DFT results

Q: What does r²SCAN on HSE06 geometries give for the v_N–Be_B complex in BN in F-43m (charge -1, spin 1/2, about Cs symmetry, nucleus: B with 3 N at 1.54 to 1.62 Å, 2.67 Å from the atom with the most spin, mean of 2 alike)?
A: The boron-11 quadrupole coupling constant (QCC) is -0.53 MHz and the Voronoi atomic spin population ρ is 0.103 electrons.